Calculated properties

fully strained (unrelaxed in-plane) epitaxial Ti layer on Al(111) by rev-vdW-DF2 (remark: the same calculation in r2SCAN+rVV10 missed its lab check on wetting) → incremental formation energy per atom of layer 1 vs. unstrained bulk metal (negative values indicate wetting) 0.40 eV, film growth energy per atom for monolayer 2, referenced to the relaxed bulk metal -0.10 eV, film growth energy per atom for monolayer 3, referenced to the relaxed bulk metal 0.04 eV, γ(1 ML/substrate) − γ(bare substrate), with μ_metal = E_bulk 0.91 J m-2, monolayer binding energy per adatom, relative to atoms in vacuum, for the first ML (> 0 if bound) 4.98 eV, energy per film atom to move the first monolayer from on top of the substrate to just below its top layer -0.87 eV
the 180° domain wall on (21-30) in wurtzite ZnS, an IDB* with a kink every 2½ cells, whose step moves those kinks, at -2% biaxial strain across the polar axis by HSE06 on r²SCAN+rVV10 geometries (remark: not checked against measurements) → wall energy 183.9 mJ/m², domain-wall sideways-motion barrier per unit area (entire wall advancing one step) 96.7 mJ/m²
cation-deficient wurtzite ZnO with 2.08% of cation sites vacant to compensate Si on 2.08% of cation sites, zero external stress, random alloy modelled by one Zn46SiO48 SQS, no domain walls by DFT (r2SCAN) (remark: the same calculation in r2SCAN+rVV10 missed its lab check) → piezo coefficient d33 11.9 pm/V, piezo coefficient d31 -6.0 pm/V, piezo coefficient d15 -13.1 pm/V, film piezoelectric modulus d33,f under substrate clamping, along c 5.95 pm/V
Hf(GeH3)Cl2⁺ formation from gas-phase Hf(GeH3)Cl3 (e⁻ + Hf(GeH3)Cl3 → Hf(GeH3)Cl2⁺ + Cl + 2e⁻) by r²SCAN-D4//ωB97X-D3(BJ) (remark: not checked against measurements) → thermodynamic energy threshold E_thr at 0 K 12.81 eV
InGaZnO4 in the amorphous phase, Ga atom (neighbours O at 1.84, 1.90, 1.96, 2.00 and 2.07 Å; nearest metal Zn at 2.94 Å; 2.48 Å from the defect) at interstitial H (charge +1; as a hydroxyl; nearest metals Ga at 2.5 Å, Zn at 2.6 Å, Zn at 2.7 Å, In at 2.7 Å and Zn at 3.1 Å) by DFT (r2SCAN) (remark: such values missed their lab check; a learned potential made the glass) → ⁷¹Ga quadrupolar coupling constant C_Q -12.2 MHz, quadrupolar asymmetry parameter η_Q 0.60
Ni–CH2CHCH bond cleavage in adsorbed Ni(CH2CHCH), giving Ni* + CH2CHCH*, on Ni(111) by harmonic transition-state theory on optB88-vdW//rev-vdW-DF2 (remark: the same calculation in rev-vdW-DF2 missed its lab check on barriers) → log10 of the rate constant of the forward reaction in s⁻¹ at 200 °C 9.2, log10 of the rate constant of the forward reaction in s⁻¹ at 300 °C 9.7, log10 of the rate constant of the forward reaction in s⁻¹ at 400 °C 10.1, log10 k_b (s⁻¹ per site, unit coverages) at 300 °C 11.1
the gas-phase dissociative ionization e⁻ + GeH2(AsH3) → GeH(AsH3)⁺ + H + 2 e⁻ by ωB97M-V//ωB97X-D3(BJ) (remark: not checked against measurements) → thermodynamic energy threshold E_thr at 0 K 9.59 eV
gaseous FeCl2, name: iron dichloride by binary-encounter-Bethe (BEB) theory on Hartree-Fock orbitals with an ωB97M-V threshold (remark: not checked against measurements; Hartree-Fock's electronic state may differ from DFT's) → total electron impact ionisation cross-section at 12 eV 0.171 Å², total electron impact ionisation cross-section at 15 eV 1.38 Å², total electron impact ionisation cross-section at 20 eV 3.71 Å², total electron impact ionisation cross-section at 30 eV 6.65 Å², total electron impact ionisation cross-section at 50 eV 8.98 Å², total electron impact ionisation cross-section at 70 eV 9.41 Å²
(21-34) twin-matrix interface in HCP titanium by LDA + Landauer transport (remark: the same calculation in r2SCAN missed its lab check; its magnetic state is unsure) → specific resistance for spin-up electrons 3.93 fΩ m², spin-down areal resistance 3.93 fΩ m²
cyclo[CCHCHCHCH] adsorbed on Ru(10-11) by r²SCAN+rVV10//rev-vdW-DF2 (remark: the same calculation in rev-vdW-DF2 missed its lab check) → formation energy ΔE_f with respect to gaseous CH4 and H2 4.46 eV
GaAs (F-43m) with C on 3.12% of the As sites (6.9×10²⁰ cm⁻³), periodic array of neutral dopants, at the undoped r2SCAN lattice, no spin-orbit coupling by LAK on r²SCAN geometries (remark: the same calculation in HSE06 missed its lab check) → shift of the absorption edge to higher energy 0.193 eV, hole conductivity effective mass 0.437 m0, ħω_p 1.47 eV
(100) HfF4 with one additional HfF4 unit, reaction Hf(py)* + 4 F* → HfF4(py)(g) (py = pyridine) at the added Hf atom (originally bonded to 6 F), periodic surface cell, 1.52 nm² in area by HSE06-D3(BJ)//r²SCAN+rVV10 (remark: not checked against measurements) → desorption energy of the volatile etch product 2.27 eV
ZrCu2Cd (space group Fm-3m), r2SCAN-relaxed structure by r²SCAN + Boltzmann transport with a constant mean free path (remark: not checked against measurements) → relative resistivity change in a transverse magnetic field (orbital effect, averaged over three axes, B times mean free path of 100 T nm) 0.95 %, relative resistivity change in a transverse magnetic field (orbital effect, averaged over three axes, B times mean free path of 1000 T nm) 48 %, longitudinal orbital magnetoresistance Δρ/ρ at Bℓ = 100 T nm, averaged over three axes 0.23 %, longitudinal orbital magnetoresistance Δρ/ρ at Bℓ = 1000 T nm, averaged over three axes 4.9 %
gas-phase reaction RuCp(allyl)(CO) → RuCp(CO) + allyl by a collision-limit estimate on PBE0-D3(BJ) (remark: not checked against measurements) → upper bound on log10(k∞/s⁻¹) at 200 °C -17.7, upper bound on log10(k∞/s⁻¹) at 300 °C -11.0, upper bound on log10(k∞/s⁻¹) at 400 °C -6.3
Br-terminated Si(001)-(2×1) except at the reaction site, reaction Si2H6(g) → SiH3* + SiH3* (dissociative adsorption) at the two atoms of one dimer (bare Si and bare Si), slab model with a 2.36 nm² lateral cell by transition-state theory on rev-vdW-DF2//r²SCAN+rVV10 (remark: r2SCAN+rVV10 missed its lab check on barriers) → log10 of the surface reaction rate constant in s⁻¹, starting from the adsorbed state, at 800 °C 8.8, log10 of the surface reaction rate constant in s⁻¹, starting from the adsorbed state, at 1000 °C 9.3
the gas-phase ligand exchange MoF6 + SiH2I2 → MoF5I + SiH2FI by PW6B95-D3(BJ)//ωB97X-D3(BJ) (remark: not checked against measurements) → activation enthalpy ΔH‡ at 298 K for the singlet pathway from isolated reactants 75.8 kJ mol⁻¹